1. In-Ga-Zn oxide (amorphous, 2:1:3 metal atomic ratio), In atom (bonded to 6 O at 2.12 to 2.30 Å), non-defective cell, melt-quench realization 1: r2SCAN with semicore states (remark: such values missed their lab check, which had only other elements; a learned potential made the glass) ¹¹⁵In quadrupole coupling C_Q (eQV_zz/h) 128 MHz
2. dissociation of CHNH* into CH* and NH* on Mo/N-terminated β-Mo₂N(001): harmonic transition-state theory on optB88-vdW//rev-vdW-DF2 (remark: the same calculation in rev-vdW-DF2 missed its lab check on barriers) base-10 logarithm of the forward reaction rate constant in s⁻¹ at 200 °C -4.1, base-10 logarithm of the forward reaction rate constant in s⁻¹ at 300 °C -1.0, base-10 logarithm of the forward reaction rate constant in s⁻¹ at 400 °C 1.2, log10 of the reverse rate coefficient in s⁻¹ per surface site at 300 °C, for unit coverages of the reacting species -9.3
3. gaseous TaCl4(SMe): PBE0-D3(BJ) shortest centre–ligand Ta–Cl bond length 2.274 Å, max. Ta-Cl bond length (central atom to ligand) 2.308 Å, interatomic distance between the central tantalum atom and the sulfur atom of the ligand 2.342 Å, IAO charge on the central Ta 1.23 e, q(Ta) of the central atom from Bader analysis 2.50 e
4. loss of the CH₃C(O)CHC(CH₂)O ligand from Co(CH₃C(O)CHC(CH₂)O)* to give Co* + CH₃C(O)CHC(CH₂)O* on the Si termination of CoSi₂(111): r2SCAN+rVV10//rev-vdW-DF2 (remark: the same calculation in rev-vdW-DF2 missed its lab check; the saddle has no imaginary mode on a rigid slab; the surface itself rearranges; the barrier may be too low, as DFT didn't follow the whole path) forward activation barrier from the adsorbed reactant 0.84 eV
5. regular In–O bond near the interface between amorphous InGaZn₄O₇ and amorphous Al₂O₃ on top of it, 2.0 Å into the amorphous InGaZn4O7 from interface 2, total charge 0, reaction: In-O + H2O → In-OH + H-O: HSE06 (remark: one path at one site in one model; more than one step, with one saddle converged; not checked against measurements) TS energy referenced to the separated reactants, neutral site and gas-phase H₂O 0.99 eV
6. a-SiO₂ slab with 4.1 surface OH per nm², reaction O-[C4H12NSi]* + HfCl4 → O-HfCl3* + [C4H12NSi]Cl at a full inhibitor layer of bis(dimethylamino)dimethylsilane (bound by SiMe2(NMe2)2 + H* → SiC4H12N* + C2H7N; 2.1 per nm²), surface cell area 1.45 nm²: rev-vdW-DF2//r2SCAN+rVV10 (remark: not checked against measurements; from a constrained structure, not a true saddle; one patch of a glass that a learned potential made; the slab has a lower form) transition-state energy referenced to the reactants at infinite separation 0.52 eV, activation energy from the adsorbed state 1.26 eV
7. gas-phase reaction SnMe4 + H2S → SnMe3(SH) + CH4: r2SCAN-D4//PBE0-D3(BJ) (remark: not checked against measurements; the barrier from the reactants' complex may be much higher) enthalpy of activation at 298 K (one step, relative to separated reactants) 123.6 kJ/mol
8. a single Ru adatom on monolayer MoS2: r2SCAN+rVV10 nearest-neighbor S distance at the saddle point of the minimum-barrier hop 2.20 Å, vertical distance above the clean surface's outermost atom at the saddle of the minimum-barrier hop 1.26 Å, net Bader charge at the saddle point of the lowest-energy hopping path 0.48 e, adatom local spin magnetic moment, magnitude, by Hirshfeld analysis at the saddle of the minimum-barrier hop 1.64 μB
9. the reaction Rh(MeCp)(chd)(g) + 12 NH3(g) → Rh(s) + 12 HCN(g) + 39/2 H2(g), chd: 1,3-cyclohexadiene: r2SCAN+rVV10//rev-vdW-DF2 (remark: this method missed its lab check, putting depositions too far uphill) ΔE_rxn (electronic) 28.35 eV, free energy change of the reaction at 200 °C, 1 bar of each gas 11.91 eV, free energy change of the reaction at 300 °C, 1 bar of each gas 9.42 eV, free energy change of the reaction at 400 °C, 1 bar of each gas 6.88 eV
10. amorphous HfO2 between TiN(001) electrodes with 5.2 more O per nm², O vacancy (2.1 Å into the amorphous HfO2 from the electrode's outer plane; nearest its centre are O at 0.8 Å, Hf at 2.1 Å and Ti at 2.3 Å) in a stack: PBEsol on r2SCAN geometries (remark: atoms' shifts narrowly missed their lab check; one small model of the interface; the stack has a lower, rebuilt form; includes a wider rearrangement of the stack; atoms move off their sites) defect-induced initial-state O 1s CLS of a single atom at 0.8 Å from the centre of the defect -0.56 eV, defect-induced initial-state Hf 4f CLS of a single atom at 2.1 Å from the centre of the defect -0.23 eV, defect-induced initial-state Ti 2p CLS of a single atom at 2.3 Å from the centre of the defect -0.35 eV, defect-induced initial-state Hf 4f CLS of a single atom at 2.5 Å from the centre of the defect -0.16 eV, defect-induced initial-state O 1s CLS of a single atom at 2.7 Å from the centre of the defect -0.01 eV, defect-induced initial-state N 1s CLS of a single atom at 2.8 Å from the centre of the defect 0.22 eV
11. the gas-phase ion-pair formation e⁻ + MnH(CO)5 → MnH(CO)4⁻ + CO⁺ + e⁻: ωB97M-V//ωB97X-D3(BJ) (remark: not checked against measurements; far from the other functionals) minimum energy thermochemically required for the reaction at 0 K 13.97 eV
12. one He atom on free-standing monolayer h-BN with a six-atom hole (one ring) whose 6 rim atoms each carry one H: HSE06-D3(BJ) on r2SCAN+rVV10 geometries (remark: r2SCAN+rVV10 missed its lab check on the few such cases measured) E(physisorbed system) − E(clean surface) − E(free adsorbate) -0.011 eV